formula & symmetry & case & method & remark & γ$_{surf}$ [J/m²] \\
\hline
ordered Ge$_{0.5}$Si$_{0.5}$ & R$\bar{3}$m & (10$\bar{1}$4) face & r²SCAN & - & 1.3 \\
ThSi & Pnma & (211) surface & r2SCAN+rVV10 & - & 1.5 \\
Nd2CdTe4 & Fd-3m & (100) surface & r²SCAN & may be polar & 0.4 \\
Rb2WO4 & C2/m & (11-1) surface & r²SCAN & - & 0.2 \\
InTi$_{3}$N$_{2}$ & P6$_{3}$/mmc & (10$\bar{1}$0) face & r²SCAN & - & 1.6 \\
Zr2W3Si & P63/mmc & (10-10) surface & r²SCAN & - & 2.6 \\
AlTi6O3 & P-3m1 & (01-11) surface & r²SCAN & - & 1.8 \\
PbMg$_{2}$SnO$_{6}$ & R3 & (01$\bar{1}$5) face & r²SCAN & - & 1.3 \\
PrPt & Pnma & (102) face & r²SCAN & - & 1.1 \\
Cs$_{2}$Cd$_{3}$S$_{4}$ & Ccce & (011) face & r2SCAN+rVV10 & - & 0.5 \\
MgAlTe2I & I-42d & (102) surface & r2SCAN+rVV10 & perhaps lowered by a distortion & 0.5 \\
PrRu2Si2 & I4/mmm & (001) surface & r²SCAN & - & 1.5 \\
Mg$_{2}$Mo$_{3}$O$_{8}$ & P6$_{3}$mc & (11$\bar{2}$0) face & r2SCAN+U+rVV10 & - & 1.7 \\
ThTaN3 & Pnma & (110) surface & r²SCAN & - & 1.7 \\
Y$_{2}$Zn$_{3}$ & Cmcm & (010) face & r²SCAN & - & 0.9 \\
CdZn$_{2}$BeTe$_{4}$ & P$\bar{4}$2m & (101) face & r2SCAN+rVV10 & - & 0.4 \\